Simulation summary

When Cs1 N2 [I4/mmm] (in the CsO2 lattice) is calculated with DFT (r2SCAN), the mean nearest-neighbor separation is 1.784 Å and the mean radius of the first coordination shell around the nitrogen site is 1.155 Å. When HgSnS [Pmn21] is calculated with DFT-PBEsol, the V/N is 26.6 Å³ per atom. When Na2H2SSe [Pm] is calculated with WC, the CBM effective mass is 0.30 m₀. We ran OFR2 on Cd1 Hg4 S8 Zn3 [P3m1] and found that its V/N is 23.1 Å³ per atom. When Ga1 P1 Si1 [R3m] is calculated with DFT (r2SCAN), the enthalpy of formation is -0.32 eV/atom. When Cu1 Ga5 Y1 [P4/mmm] is calculated with DFT-PBEsol, the lowest zone-centre optic mode frequency (negative when imaginary) is 72.57 1/cm, the phonon resistivity ρ_ph perpendicular to c at T = 300 K is 18.54 μΩ cm, the c-axis resistivity due to electron-phonon scattering at 300 K is 26.34 μΩ cm, the electron-phonon coupling parameter is 0.718 and the 300 K electron mean free path is 5.739 nm. We ran DFT-PBEsol on Bi1 In1 O4 [P2/c] (under biaxial strain of -1.5% in the (001) plane) and found that its V/N is 12.9 Å³ per atom. We ran DFT (r2SCAN) on ordered GaAs0.4Sb0.6 [R3m] and found that its lowest zone-centre optic mode frequency (negative when imaginary) is 37.05 1/cm, its mean phonon thermal conductivity κ_ph at a temperature of 300 K is 19.68 W/mK, its phonon thermal conductivity κ_ph in the plane normal to c at 300 K is 21.98 W/mK and its mean κ_lat of the monoisotopic crystal at T = 300 K is 20.09 W/mK. When Ga1 In2 Lu1 N4 [P3m1] is calculated with DFT (LDA), the calculated band-gap energy is 0.71 eV. We ran PET-OMAD-S (machine-learned potential) on Ag2 Ca1 La1 [Fm-3m] and found that its isotropic shear modulus μ (Hill approximation) is 18.35 GPa, its VRH-averaged elastic modulus E is 48.79 GPa, its elastic tensor component C11 is 66.98 GPa, its elastic tensor component C12 is 38.00 GPa, its elastic tensor component C44 is 21.49 GPa and its Poisson's ratio from the Hill-averaged bulk and shear moduli is 0.329. When Si3C [P-4m2] (-0.8% biaxial strain in the (001) plane) is calculated with DFT-PBEsol, the N(E) within ~0.2 eV of E_F is 0.182 states/eV per atom, the mean carrier speed at the Fermi energy is 4.438 10⁵ m/s, the intraband plasma frequency ω_p (isotropic average) is 2.514 eV, the intraband plasma energy for polarisation parallel to the basal plane is 2.751 eV, the intraband plasma frequency ω_p (E ∥ c) is 1.956 eV and the direction-averaged ρλ is 37.65 10⁻¹⁶ Ω m². When In1 N1 Ti2 [R3m] is calculated with DFT-PBEsol, the V/N is 14.0 Å³ per atom.